Computed values

compound  symmetry  theory  DD-r2SCANH minimum direct gap minus fundamental gap [eV]
Li$_{12}$Na$_{3}$CsGe$_{4}$O$_{16}$  I4/m  DD-r2SCANH with spin-orbit coupling  0.07
BiLiSiO$_{4}$  Pnma  DD-r2SCANH with spin-orbit coupling  0.21
SbO$_{5}$P  C2/c  DD-r2SCANH with spin-orbit coupling  0.00
yttrium aluminium monoclinic (Al$_{2}$Y$_{4}$O$_{9}$)  -  DD-r2SCANH with spin-orbit coupling  0.06
K3BiTe3  P213  DD-r2SCANH with spin-orbit coupling  0.08
BaAg2SiS4  I222  DD-r2SCANH with spin-orbit coupling  0.27
V2Te2O9  Fdd2  DD-r2SCANH with spin-orbit coupling  0.00
In$_{2}$Ba$_{3}$O$_{6}$  I4/mmm  DD-r2SCANH with spin-orbit coupling  0.74
In3AsSe6  P-1  DD-r2SCANH with spin-orbit coupling  0.51
Mg3In2S6  C2  DD-r2SCANH with spin-orbit coupling  0.39
Ag$_{2}$TeO$_{4}$  C2/c  DD-r2SCANH with spin-orbit coupling  0.00
AlAg$_{2}$BS$_{4}$  I-4  DD-r2SCANH with spin-orbit coupling  0.19
CaGeO$_{3}$ perovskite  Pnma  DD-r2SCANH with spin-orbit coupling  0.07
Al$_{5}$CuSe$_{8}$  F-43m  DD-r2SCANH with spin-orbit coupling  0.00
SiAs$_{4}$Se$_{8}$  F-43m  DD-r2SCANH with spin-orbit coupling  0.69
Ta$_{3}$CuO$_{8}$  P2$_{1}$/c  DD-r2SCANH with spin-orbit coupling  0.08